Simulation summary

At the r2SCAN level, the (10-10) surface of Sr9Sn3O2 (space group P-3m1) (ending in half a plane of Sr over SrSnO, 2 Sr and SrSn, from the bulk band edges) shows an ionization potential of 2.3 eV.
According to HSE06, the (100) face of K$_4$SrU$_3$O$_{12}$ (space group Im-3m, cubic) (top layer K$_4$O$_2$, then O, from the bulk band edges) has an ionization potential of 5.1 eV.
At the HSE06 level, the (010) face of GdP$_5$ (space group P2$_1$/m, monoclinic) (top layer P, then P, P and P, from the bulk band edges) shows an ionization potential of 5.5 eV.
According to HSE06, the (100) face of Ag$_3$RhF$_6$ (space group C2/m, monoclinic) (top layer F, then Ag, from the bulk band edges) has an ionization potential of 7.4 eV.